DFT results

otherwise clean (110)-oriented InAs surface, reaction In(CH3)2* → InCH3* + CH3(g) (desorption of a radical) at a surface As atom, 1.57 nm² simulation cell by rev-vdW-DF2//r2SCAN+rVV10 (remark: not checked against measurements; includes a rearrangement of the surface) => desorption energy 2.20 eV